Computed values

* Sc3GeS2, (001) film, about 11 Å thick ({110} on the underlying cubic axes), with Ga for the outermost Sc: HSE E_vac − EF 4.87 eV
* Au5Cu2 (space group #15): GGA-PBEsol θD from the mean sound velocity 168.5 K
* CoNi3Cu2, (0001) thin film, thickness of about 12 Å, with substitution of the outermost Ni by Ru: HSE (remark: doubtful: the run may have ended in a false, metastable or unconverged electronic or spin state) E_vac − EF 5.84 eV
* (010) Sc2TiRu3Si3 surface (space group #38), d_slab = 5.8 Å: r²SCAN electronic DOS in a window of about ±0.2 eV centered on the Fermi energy 0.793 states/eV per atom
* Zr2Ta2MoC5 (space group #12), neutral C-site vacancy (V_C) (next to 3 Mo and 3 Zr), 30-atom simulation cell: GGA-PBEsol electronic DOS in a window of about ±0.4 eV centered on the Fermi energy 0.330 states/eV per atom
* Sr6Zn5Al (space group #65): r2SCAN+D3(BJ)-ATM electronic DOS in a window of about ±0.4 eV centered on the Fermi energy 0.648 states/eV per atom
* (110) YTi2Co3 surface (space group #123), d_slab = 4.2 Å: HSE computed Eg 0.00 eV
* Ti6RuCo3Cu2 (space group P4mm): r²SCAN (remark: doubtful) length of lattice vector a 3.029 angstrom, c 18.17 angstrom
* (10-10) Mn2Fe3Al4 surface (space group #164), d_slab = 3.5 Å: GGA-PBEsol average nearest-neighbor distance 2.404 angstrom, film thickness measured between the outermost atomic centers 2.782 angstrom, closest atom–atom distance 2.159 angstrom
* ZnP2 (space group Pna21), (100) surface, 13.8 Å film: r²SCAN conduction band minimum below the vacuum level 3.52 eV
* Pd5Sn (space group #155), Li-on-Pd substitution (Li_Pd) (next to 10 Pd and 2 Sn), 1 in every 20 substituted: r²SCAN electronic DOS in a window of about ±0.4 eV centered on the Fermi energy 0.621 states/eV per atom
* Cs2K2TeSe (space group #74): HSE formation energy -1.15 eV/atom